First-principles data

At the hybrid DFT (HSE06) level, monoclinic ordered Mg$_2$TiSi$_{0.5}$Ge$_{0.5}$N$_4$ in Pm shows an average volume per atom of 12 Å³ per atom.
At the r²SCAN+D3(BJ) level, a two-dimensional structure of monoclinic hafnium tin sulfide (HfSnS$_4$) in C2/c (2 layers) shows a cleavage energy of 0.3 J/m^2.
At the DFT (r2SCAN) level, the (11$\bar{2}$0) face of rhombohedral titanium indium nitride (Ti$_2$In$_2$N) in R$\bar{3}$m (7.8 Å film) shows an electronic density of states near the Fermi level (within about 0.2 eV) of 0.687 states/eV per atom.
According to DFT (r2SCAN), a slab model of the (010) surface of cadmium nickel fluoride (CdNiF$_4$) (about 10 Å thick ({110} on the underlying tetragonal axes), with Br for the outermost F) has an ionization potential (IP) of 5.6 eV.
According to HSEsol, the (110) surface of MgSc2Zn in P4mm (11.1 Å film) has a theoretical E$_g$ of 0.0 eV.
At the rev-vdW-DF2 level, monoclinic ordered Sb$_2$AsTe$_{1.5}$Se$_{0.5}$ in Cm shows an E$_f$ of -0.1 eV/atom.
According to hybrid DFT (HSE06), a Pt$_{\mathrm{Cu}}$ center in cubic intermetallic TiNiCuZn in F$\bar{4}$3m (1 in 8) has a substitutional energy of -1.9 eV.
At the r²SCAN+SOC level, a Rh$_{\mathrm{Nb}}$ center (8-fold site) in γ-Nb$_5$Si$_3$ (1 in 20) shows an electronic density of states near the Fermi level (within about 0.4 eV) of 0.677 states/eV per atom.